Simulation summary

hexagonal Ir2Si in No. 189
functional: RPA@r2SCAN
ΔH_f: -0.3 eV atom⁻¹

rhombohedral Mg2Ni3In in No. 166
functional: mBEEF
remark: doubtful: it includes the strain energy of another functional's geometry
ΔH_f: -0.2 eV atom⁻¹

monoclinic BaPdO3 in No. 12
functional: r2SCAN+D3(BJ)
remark: doubtful: it includes the strain energy of another functional's geometry
ΔH_f: -1.7 eV atom⁻¹

tetragonal AgSbSn2 in No. 123
functional: r2SCAN+rVV10+SOC
ΔH_f: 0.2 eV atom⁻¹

monoclinic Rb2YScSe4 in No. 10
functional: MS2
remark: doubtful: it includes the strain energy of another functional's geometry
ΔH_f: -1.8 eV atom⁻¹

trigonal HfPdTe4 in No. 164
functional: GGA-PBEsol
ΔH_f: -0.6 eV atom⁻¹

ScAgTe2 in R3m
functional: r²SCAN
remark: doubtful: it includes the strain energy of another functional's geometry
ΔH_f: -0.9 eV atom⁻¹

MgGaAlS3Te in P1
functional: HSE
ΔH_f: -1.0 eV atom⁻¹

TiTaAgC in R3m
functional: HSE
remark: doubtful: it includes the strain energy of another functional's geometry
ΔH_f: -0.5 eV atom⁻¹

rhombohedral Ag4SrP2 in No. 166
functional: AM05
ΔH_f: -0.3 eV atom⁻¹

orthorhombic KLiCu2Br4 in No. 23
functional: DFT-LDA
remark: doubtful: it includes the strain energy of another functional's geometry
ΔH_f: -1.1 eV atom⁻¹

β-digallium triselenide in No. 9
functional: HSE
ΔH_f: -0.7 eV atom⁻¹
experiment: Ga2Se3 (phase not stated): formation enthalpy -406 kJ/mol (298 K, emf cell)